Formula, Symmetry, Theory, Remark, Result
orthorhombic LiGeNbO5, "Pnma, No. 62", r2SCAN+rVV10, -, energy of formation -2.46 eV per atom
cubic Cs7B12H12, "Pm-3, No. 200", DFT (r2SCAN), the magnetic order is undecided, net moment 0.04 μB per atom